DFT results

PBEsol predicts that Hf$_5$Mn$_4$Cu in P4/mmm has a compression modulus of 161 GPa. PBEsol gives Au2ZnGeS4 in Pmn21 a ΔE$_f$ of -0.25 eV/atom. MACE-MPA-0 (machine-learned potential) gives Ta4Ni in I4/m a ΔE$_f$ of -0.01 eV/atom. HSE06 predicts that PdFeO$_2$ in R$\bar{3}$m has a calculated energy band gap of 0.00 eV. rev-vdW-DF2 predicts that PbSnSe$_2$ in Amm2 (-1% uniaxial strain along [010]) has a calculated lowest direct band-gap energy E$_{dir}$ of 0.503 eV. PBEsol predicts that MnAu$_2$Al in Pmmm (on the lattice of MnAu2Ga) has a density of states N(E) averaged over approximately E$_F$ ± 0.4 eV of 0.515 states/eV per atom and a maximum site-projected spin moment of 3.712 μB. r²SCAN gives CsMnBr3 in Pm-3m a ΔE$_f$ of -1.71 eV/atom. rev-vdW-DF2 gives Cu$_3$TaS$_3$Te in R3m (+2% uniaxial strain along [1-100]) a calculated energy band gap of 1.60 eV.